DFT-PBEsol run on Mg1 Rh1 Y1 [Pnma] finished: volume = 20.0 Å³ per atom